## L12 TiAl3 [Pm-3m, #221]
PET-OMAD-S (machine-learned potential) results
remark: doubtful: the cell and its end members may not have kept one structure
alloy formation energy referenced to the Fm-3m phases of aluminum and titanium: -386.8 meV/atom